Crystal  Case  Functional  Remark  Result
reaction of the F⁻ anion with SiF3–OSiH3 (model compound for SiO2) that cleaves the Si–O linkage in water  1 M etchant, 4 more waters treated explicitly, associative channel  DLPNO-CCSD(T)/CBS//B3LYP-D4 plus ωB97M-V/SMD solvation  this method missed its lab check  G_rel of the 1st intermediate (adduct, T = 25 °C, referenced to separated reactants) -26.5 kJ/mol; ΔG(separated reactants → transition state 2) for forming the Si–O bond at 25 °C -8.3 kJ/mol; second-intermediate free energy referenced to the free reactants (adduct, 25 °C) -20.0 kJ/mol; free energy of adduct intermediate IM3 with respect to the isolated reactants at 25 °C 19.2 kJ/mol; Gibbs free energy change from the separated reactants to the fourth intermediate (an adduct) at 25 °C -0.1 kJ/mol; ΔG of TS5 (Si–O cleavage) vs. separated reactants at 25 °C -1.3 kJ/mol
aqueous scission of the silicon–nitrogen bond in Si(NH2)3-N(CH3)SiH3 (a molecular model for SiCN) by HF in the presence of H3O⁺  associative reaction path, 1 M etchant as a preformed complex, 3 added explicit waters  ωB97M-V/SMD//B3LYP-D4  this method missed its lab check  G_rel of the 1st intermediate (adduct, T = 25 °C, referenced to separated reactants) -51.9 kJ/mol; relative Gibbs energy of TS2 (2 H transfers, 25 °C, separated reactants = 0) -49.7 kJ/mol; free energy of adduct intermediate IM3 with respect to the isolated reactants at 25 °C -94.7 kJ/mol